DFT results

At the rev-vdW-DF2 level, the reaction Al(C2H5)3* → Al(C2H5)2* + C2H5* on Al/Ir-terminated IrAl(110) precovered with 9.8 F per nm² (1.02 nm² cell) (remark: the layer has a lower arrangement that the search missed; the saddle has no imaginary mode on a rigid slab; the surface itself rearranges; the search may have missed a lower arrangement of the layer; may include a further rebuilding of the surface) shows a TS Al···C distance (bond cleavage) of 2.43 Å, a net atomic Bader charges summed over the adsorbate in the transition state of 1.17 e and an E_ZPE(TS) − E_ZPE(IS) of -0.01 eV.
According to rev-vdW-DF2, the reaction Al(hfac)(CH3)2* → Al(hfac)(CH3)* + CH3* on Rh(111) (hfac: hexafluoroacetylacetonate) has a TS Al···C distance (bond cleavage) of 3.05 Å, a magnitude of the TS imaginary frequency with the slab atoms held fixed of 43 cm-1, a net atomic Bader charges summed over the adsorbate in the transition state of -0.27 e and an E_ZPE(TS) − E_ZPE(IS) of -0.02 eV.
According to rev-vdW-DF2, Al(CH₃)₃* dissociation to Al(CH₃)₂* and CH₃* on the Al-terminated Al₃Ti(110) surface at a precoverage of 15.0 F nm⁻² (slab cell with a surface area of 1.4 nm²) (remark: the layer has a lower arrangement that the search missed; the saddle has no imaginary mode on a rigid slab; the surface itself rearranges; may include a further rebuilding of the surface; the saddle is mainly another motion than the bond's breaking) has a TS Al···C distance (bond cleavage) of 2.06 Å, a net atomic Bader charges summed over the adsorbate in the transition state of 0.06 e and an E_ZPE(TS) − E_ZPE(IS) of 0.02 eV.
According to rev-vdW-DF2, the reaction Al(CH3)3Cl* + ZrCpCl2* → Zr(CH3)CpCl2* + Al(CH3)2Cl* on Al-terminated D023-ZrAl3(110) has a TS Al···C distance (bond cleavage) of 2.68 Å, a C-Zr bond length in the transition state (forming bond) of 2.37 Å, a magnitude of the TS imaginary frequency with the slab atoms held fixed of 69 cm-1, a net atomic Bader charges summed over the adsorbate in the transition state of -1.07 e and an E_ZPE(TS) − E_ZPE(IS) of 0.01 eV.
At the rev-vdW-DF2 level, the reaction Al(CH3)2* → Al(CH3)* + CH3* on Al-terminated NiAl(100) shows a TS Al···C distance (bond cleavage) of 2.98 Å, a magnitude of the TS imaginary frequency with the slab atoms held fixed of 32 cm-1 and an E_ZPE(TS) − E_ZPE(IS) of 0.00 eV.
At the rev-vdW-DF2 level, the reaction Al(C2H5)I2* → AlI2* + C2H5* on Al/Cu-terminated θ-CuAl2(101) shows a TS Al···C distance (bond cleavage) of 2.12 Å, a magnitude of the TS imaginary frequency with the slab atoms held fixed of 28 cm-1, a net atomic Bader charges summed over the adsorbate in the transition state of -0.19 e and an E_ZPE(TS) − E_ZPE(IS) of -0.03 eV.
At the rev-vdW-DF2 level, AlH(CH₃)₂(a) → AlH(CH₃)(a) + CH₃(a) on Al-terminated RuAl(100) with 6.5 adsorbed CH₃ per nm² (slab cell with a surface area of 1.07 nm²) (remark: the layer rearranges into a higher form than its reference, and a lower one may exist) shows a TS Al···C distance (bond cleavage) of 3.55 Å, a magnitude of the TS imaginary frequency with the slab atoms held fixed of 155 cm-1, a net atomic Bader charges summed over the adsorbate in the transition state of -0.42 e and an E_ZPE(TS) − E_ZPE(IS) of -0.07 eV.